Q: What does r2SCAN give for a free-standing (100) slab, 1.08 nm thick, of Al$_{2}$Pt (Fm$\bar{3}$m) (7 atomic layers, Al-terminated on both sides, T = 300 K, transport along [011]) (remark: not checked against measurements)?
A: The ballistic conductance per unit width G/W is 9.90 G₀/nm, the area-normalized ballistic conductance is 0.709 ×10¹⁵ S/m², the ballistic conductance per unit area relative to bulk is 0.796 and the σ/σ$_{bulk}$ in the constant relaxation time approximation with τ = τ$_{bulk}$ is 0.647.

Task: estimate the RPBE on rescaled r²SCAN geometries result for a free-standing 1.78 nm thick (001) film of TiSi2 (Cmcm) (10 atomic layers, 300 K, current along [100]) (remark: not checked against measurements).
Answer: ballistic conductance per unit width G/W 6.60 G₀/nm, area-normalized ballistic conductance 0.284 ×10¹⁵ S/m², ballistic conductance per unit area relative to bulk 0.797 and σ/σ$_{bulk}$ in the constant relaxation time approximation with τ = τ$_{bulk}$ 0.699

Task: estimate the PBEsol + non-self-consistent spin-orbit coupling on rescaled r²SCAN geometries result for a free-standing (100) slab, 0.69 nm thick, of NbAs (I4$_{1}$md) (thickness: 4 atomic layers, top-side adsorbate: ordered F at 2.4 atoms/nm², temperature: 300 K, transport direction: [010]) (remark: not checked against measurements; a slightly lower magnetic state may exist).
Answer: ballistic conductance per width G/W at -0.2 eV relative to the Fermi level 3.82 G₀/nm, ballistic conductance per width G/W at -0.1 eV relative to the Fermi level 2.99 G₀/nm, ballistic conductance per width G/W at +0.1 eV relative to the Fermi level 3.40 G₀/nm and ballistic conductance per width G/W at +0.2 eV relative to the Fermi level 2.94 G₀/nm

Q: What does RPBE on rescaled r²SCAN geometries give for a free-standing (110) slab, 1.87 nm thick, of OsSi (Pm$\bar{3}$m) (number of atomic layers: 9, T: 300 K, transport axis: [1$\bar{1}$0]) (remark: not checked against measurements)?
A: The ballistic conductance per width G/W at -0.2 eV relative to the Fermi level is 15.2 G₀/nm, the ballistic conductance per width G/W at -0.1 eV relative to the Fermi level is 13.5 G₀/nm, the ballistic conductance per width G/W at +0.1 eV relative to the Fermi level is 10.0 G₀/nm and the ballistic conductance per width G/W at +0.2 eV relative to the Fermi level is 9.39 G₀/nm.